Simulation summary

α-cristobalite SiO2(101) with 4.9 single silanols per nm², loss peak (mostly the O-H stretch of OH bonded to Si) in the infrared difference spectrum (after less before, reacting groups only, field normal to the surface, 20 cm-1 line width) of the step O-Hf(C5H5)(OH)2* + H2O → O-Hf(OH)3* + CpH (earlier: HfCp(NMe2)3 binds at O-H and loses NMe2 as HNMe2, then H2O replaces the grafted group's NMe2 with OH, releasing HNMe2 (twice)), 1.6 nm² cell by r²SCAN+rVV10 (remark: not checked against measurements; the product may have lower forms) => IR band strength lost per cell, taken as that of one line with the same peak amplitude 4.9 km/mol
β-Si3N4(0001) with 6.0 NH2 and 6.0 NH per nm², loss peak (mostly the antisymmetric N-H stretch of weakly hydrogen-bonded NH2 bonded to Si) in the infrared difference spectrum (after less before, reacting groups only, field normal to the surface, 20 cm-1 line width) of the step N-H* + SiHCl3 → N-SiHCl2* + HCl, 1.5 nm² cell by r²SCAN+rVV10 (remark: not checked against measurements; the product may have lower forms) => IR band strength lost per cell, taken as that of one line with the same peak amplitude 3.7 km/mol